We ran r2SCAN on Sc₂TiNi₂ in #71 and found that its resistivity times mean free path along worst axis is 15.6 ×10⁻¹⁶ Ω m².

We ran r2SCAN on ordered MnCoGe₀.₂₅Si₀.₇₅ in #6 and found that its resistivity times mean free path along worst axis is 41.9 ×10⁻¹⁶ Ω m² and its spin polarisation of current is 96 %.

We ran r2SCAN on MoRh₆Zn in #123 and found that its resistivity times mean free path along worst axis is 14.4 ×10⁻¹⁶ Ω m².

When Hf₃Co₂Ga₄ in #174 is calculated with r2SCAN, the resistivity times mean free path along worst axis is 37.0 ×10⁻¹⁶ Ω m².

When Ba3Sr2Ca2 in C2/m is calculated with r2SCAN, the resistivity times mean free path along worst axis is 209 ×10⁻¹⁶ Ω m².

When LaYTeS in #160 is calculated with r2SCAN+rVV10, the resistivity times mean free path along worst axis is 195 ×10⁻¹⁶ Ω m².

We ran r2SCAN on CaPdPb in #189 and found that its resistivity times mean free path along worst axis is 23.0 ×10⁻¹⁶ Ω m².

When La₃NiGa₃Sn₂ in #189 is calculated with r2SCAN, the resistivity times mean free path along worst axis is 22.8 ×10⁻¹⁶ Ω m².